{"compound": "Nb13In3", "space_group": "Amm2", "method": "r²SCAN", "elastic constant C44 [GPa]": 39.8, "elastic constant C55 [GPa]": 48.0, "elastic constant C66 [GPa]": 45.0}
{"compound": "BaNbO2N", "space_group": "P4mm", "method": "r²SCAN", "elastic constant C11 [GPa]": 291, "elastic constant C12 [GPa]": 109, "elastic constant C13 [GPa]": 82.3, "elastic constant C33 [GPa]": 75.9, "elastic constant C44 [GPa]": 79.8, "elastic constant C66 [GPa]": 106}
{"compound": "C24H32CuN4O6", "space_group": "#2", "method": "r2SCAN+rVV10", "elastic constant C11 [GPa]": 25.1, "elastic constant C12 [GPa]": 11.7, "elastic constant C13 [GPa]": 9.6, "elastic constant C22 [GPa]": 46.6, "elastic constant C23 [GPa]": 13.1, "elastic constant C33 [GPa]": 19.8}
{"compound": "Sr4GeP4", "space_group": "#137", "method": "r2SCAN+rVV10", "elastic constant C11 [GPa]": 92.9, "elastic constant C12 [GPa]": 38.7, "elastic constant C13 [GPa]": 28.8, "elastic constant C33 [GPa]": 89.9, "elastic constant C44 [GPa]": 28.1, "elastic constant C66 [GPa]": 44.4}
{"compound": "Mg3(TeO3)2Cl2", "space_group": "#12", "method": "r2SCAN+rVV10", "remark": "elastically unstable", "elastic constant C11 [GPa]": 125, "elastic constant C12 [GPa]": 25.9, "elastic constant C13 [GPa]": 31.2, "elastic constant C22 [GPa]": 161, "elastic constant C23 [GPa]": 9.3, "elastic constant C33 [GPa]": 28.3}
{"compound": "Ag4SF", "space_group": "#2", "method": "r²SCAN", "elastic constant C11 [GPa]": 73.3, "elastic constant C12 [GPa]": 56.8, "elastic constant C13 [GPa]": 56.7, "elastic constant C22 [GPa]": 114, "elastic constant C23 [GPa]": 74.4, "elastic constant C33 [GPa]": 93.1}
{"compound": "Hf5CoAs3", "space_group": "#62", "method": "r²SCAN", "elastic constant C11 [GPa]": 259, "elastic constant C12 [GPa]": 97.4, "elastic constant C13 [GPa]": 101, "elastic constant C22 [GPa]": 244, "elastic constant C23 [GPa]": 107, "elastic constant C33 [GPa]": 219}
{"compound": "MnPdGa2", "space_group": "#123", "method": "r²SCAN", "elastic constant C11 [GPa]": 179, "elastic constant C12 [GPa]": 61.7, "elastic constant C13 [GPa]": 106, "elastic constant C33 [GPa]": 155, "elastic constant C44 [GPa]": 62.8, "elastic constant C66 [GPa]": 53.5}
{"compound": "LiGeTe2", "space_group": "#2", "method": "r2SCAN+rVV10", "elastic constant C24 [GPa]": 0.0, "elastic constant C25 [GPa]": -2.8, "elastic constant C26 [GPa]": -0.4, "elastic constant C34 [GPa]": -10.3, "elastic constant C35 [GPa]": 2.7, "elastic constant C36 [GPa]": -1.3}
{"compound": "C6H13NO4", "space_group": "#13", "method": "r2SCAN+rVV10", "elastic constant C46 [GPa]": 1.8}
{"compound": "Pt3ZnSi5", "space_group": "C2/c", "method": "r²SCAN", "elastic constant C11 [GPa]": 208, "elastic constant C12 [GPa]": 152, "elastic constant C13 [GPa]": 135, "elastic constant C22 [GPa]": 189, "elastic constant C23 [GPa]": 151, "elastic constant C33 [GPa]": 200}
{"compound": "Y2Ga3Ge2", "space_group": "C2/m", "method": "r²SCAN", "elastic constant C44 [GPa]": 67.8, "elastic constant C55 [GPa]": 49.5, "elastic constant C66 [GPa]": 47.2, "elastic constant C15 [GPa]": 7.4, "elastic constant C25 [GPa]": -1.5, "elastic constant C35 [GPa]": 5.6}
{"compound": "Ca2Pt2Zn", "space_group": "#71", "method": "r²SCAN", "elastic constant C11 [GPa]": 152, "elastic constant C12 [GPa]": 84.5, "elastic constant C13 [GPa]": 50.5, "elastic constant C22 [GPa]": 178, "elastic constant C23 [GPa]": 44.7, "elastic constant C33 [GPa]": 120}
{"compound": "SrPtSb2", "space_group": "#11", "method": "r2SCAN+rVV10", "elastic constant C11 [GPa]": 90.4, "elastic constant C12 [GPa]": 49.3, "elastic constant C13 [GPa]": 55.4, "elastic constant C22 [GPa]": 113, "elastic constant C23 [GPa]": 59.6, "elastic constant C33 [GPa]": 119}
{"compound": "Ag3Zn4Al4", "space_group": "#2", "method": "r²SCAN", "elastic constant C24 [GPa]": 9.9, "elastic constant C25 [GPa]": -3.8, "elastic constant C26 [GPa]": -22.5, "elastic constant C34 [GPa]": 11.5, "elastic constant C35 [GPa]": -3.8, "elastic constant C36 [GPa]": 0.0}
{"compound": "Ca4Bi2O", "space_group": "P21/m", "method": "r2SCAN+rVV10", "elastic constant C44 [GPa]": 24.1, "elastic constant C55 [GPa]": 24.2, "elastic constant C66 [GPa]": 15.9, "elastic constant C15 [GPa]": 19.4, "elastic constant C25 [GPa]": -0.7, "elastic constant C35 [GPa]": -1.0}
{"compound": "Pd3PtCu4", "space_group": "#123", "method": "r²SCAN", "elastic constant C11 [GPa]": 237, "elastic constant C12 [GPa]": 141, "elastic constant C13 [GPa]": 179, "elastic constant C33 [GPa]": 182, "elastic constant C44 [GPa]": 104, "elastic constant C66 [GPa]": 63.8}
{"compound": "Ti3CS3", "space_group": "#11", "method": "r²SCAN", "elastic constant C46 [GPa]": -3.6}
{"compound": "Sm2Ni2In", "space_group": "#65", "method": "r²SCAN", "elastic constant C44 [GPa]": 40.2, "elastic constant C55 [GPa]": 43.9, "elastic constant C66 [GPa]": 52.5}
{"compound": "La2ScZn", "space_group": "#44", "method": "r²SCAN", "elastic constant C44 [GPa]": 16.5, "elastic constant C55 [GPa]": 33.1, "elastic constant C66 [GPa]": 30.6}
{"compound": "BiCrO4F", "space_group": "#12", "method": "r²SCAN", "elastic constant C44 [GPa]": 12.9, "elastic constant C55 [GPa]": 31.6, "elastic constant C66 [GPa]": 0.2, "elastic constant C15 [GPa]": 9.9, "elastic constant C25 [GPa]": -4.9, "elastic constant C35 [GPa]": 5.5}
{"compound": "V6O7F5", "space_group": "#1", "method": "r2SCAN+U", "elastic constant C44 [GPa]": 76.3, "elastic constant C55 [GPa]": 107, "elastic constant C66 [GPa]": 129, "elastic constant C14 [GPa]": 12.5, "elastic constant C15 [GPa]": -7.3, "elastic constant C16 [GPa]": -5.9}
{"compound": "Nb5Te4", "space_group": "#87", "method": "r²SCAN", "elastic constant C11 [GPa]": 135, "elastic constant C12 [GPa]": 85.1, "elastic constant C13 [GPa]": 58.0, "elastic constant C33 [GPa]": 86.7, "elastic constant C44 [GPa]": 61.4, "elastic constant C66 [GPa]": 53.0}
{"compound": "Ti5Co4Ga", "space_group": "#123", "method": "r²SCAN", "elastic constant C11 [GPa]": 247, "elastic constant C12 [GPa]": 95.0, "elastic constant C13 [GPa]": 116, "elastic constant C33 [GPa]": 228, "elastic constant C44 [GPa]": 93.0, "elastic constant C66 [GPa]": 91.0}
{"compound": "Y12Fe6Bi", "space_group": "Im-3", "method": "r²SCAN", "elastic constant C11 [GPa]": 79.3, "elastic constant C12 [GPa]": 39.5, "elastic constant C44 [GPa]": 27.4}
{"compound": "MgTiSiO5", "space_group": "#1", "method": "r²SCAN", "elastic constant C45 [GPa]": 6.0, "elastic constant C46 [GPa]": 7.2, "elastic constant C56 [GPa]": 15.4}
{"compound": "Mn2GeSe4", "space_group": "#121", "method": "r2SCAN+rVV10", "elastic constant C11 [GPa]": 44.1, "elastic constant C12 [GPa]": 18.3, "elastic constant C13 [GPa]": 34.0, "elastic constant C33 [GPa]": 53.1, "elastic constant C44 [GPa]": 23.6, "elastic constant C66 [GPa]": 13.5}
{"compound": "Zr6Sb2N", "space_group": "C2/m", "method": "r²SCAN", "elastic constant C11 [GPa]": 195, "elastic constant C12 [GPa]": 84.0, "elastic constant C13 [GPa]": 101, "elastic constant C22 [GPa]": 198, "elastic constant C23 [GPa]": 98.5, "elastic constant C33 [GPa]": 199}
{"compound": "CuAl", "space_group": "Pmma", "method": "r²SCAN", "elastic constant C44 [GPa]": 72.5, "elastic constant C55 [GPa]": 74.4, "elastic constant C66 [GPa]": 87.0}
{"compound": "CoInTaS3", "space_group": "#11", "method": "r²SCAN", "elastic constant C46 [GPa]": 8.3}
{"compound": "Mg2In2Se4S", "space_group": "#164", "method": "r2SCAN+rVV10", "elastic constant C11 [GPa]": 81.5, "elastic constant C12 [GPa]": 35.4, "elastic constant C13 [GPa]": 16.6, "elastic constant C33 [GPa]": 56.1, "elastic constant C44 [GPa]": 11.2, "elastic constant C14 [GPa]": 4.4}
{"compound": "La2Sc2Ga2O", "space_group": "#139", "method": "r²SCAN", "elastic constant C11 [GPa]": 143, "elastic constant C12 [GPa]": 50.9, "elastic constant C13 [GPa]": 27.5, "elastic constant C33 [GPa]": 97.1, "elastic constant C44 [GPa]": 33.1, "elastic constant C66 [GPa]": 78.7}